crystal; symmetry; case; functional; remark; specific surface energy [J/m^2]
TiNb7; I4/mmm; (100) surface, 11.5 Å film; DFT-PBEsol; -; 2.26
Ba4IrCuZn2 intermetallic; #187; (11-20) slab, 8.9 Å thin film; HSEsol; doubtful: it includes the strain energy of another functional's geometry; 0.54
TiNb2 intermetallic; #63; (001) slab, 11.9 Å thin film; DFT-PBEsol; -; 2.10
MgScGa intermetallic; #194; (10-10) slab, 12.3 Å thin film; DFT-HSE06; doubtful: it includes the strain energy of another functional's geometry; 1.69
thallium zirconium telluride Tl4ZrTe4; #12; (110) slab, 12.1 Å thin film; DFT (LDA); doubtful: it includes the strain energy of another functional's geometry; 0.38
Mg2InBi intermetallic; #59; (100) slab, 10.6 Å thin film; PET-OMAD-S (machine-learned potential); doubtful: the cells may differ in a second way, such as a distortion that only some of them made, so their differences needn't come from the stated change; 0.36
strontium zirconium tin oxide Sr2ZrSnO6; #14; (010) slab, 11.5 Å thin film; SG4; doubtful: it includes the strain energy of another functional's geometry; 1.26
Pd3ZnIn2 intermetallic; #123; (101) slab, 12.0 Å thin film; DFT-r2SCAN; -; 1.31
RbSmSe2; R-3m; (11-20) surface, 4.3 Å film; SevenNet-0 (machine-learned potential); -; 0.41
indium aluminum phosphide In3Al2P5; #8; (010) slab, 8.1 Å thin film; DFT-PBEsol; -; 0.78
Zn2HgSe2Te (11-20); #156; 8.4 Å thin film; DFT-r2SCAN; -; 0.24
Co3Pt; I4/mmm; (100) surface, 7.2 Å film; DFT-PBEsol; -; 2.72
TiNbVIr intermetallic; #216; (110) slab, 6.5 Å thin film; r²SCAN+SOC; -; 2.62
La3AuGa2 intermetallic; #123; (110) slab, 5.3 Å thin film; PET-MAD-S 1.6 (machine-learned potential); -; 0.83
FeCo3Ni2; C2/m; (110) surface, 9.6 Å film; HSE12s; doubtful: it includes the strain energy of another functional's geometry; 1.51
Rb2PdP2; Cmcm; (100) surface, 6.5 Å film; DFT-HSE06; doubtful: it includes the strain energy of another functional's geometry; 0.18